DFT results

crystal, space group, system, theory, density of states within about 0.4 eV of the Fermi level [states/eV per atom]
SrRu2SiP, I4mm, "neutral P-on-Ru antisite, 25-atom cell", hybrid DFT (HSE06), 0.298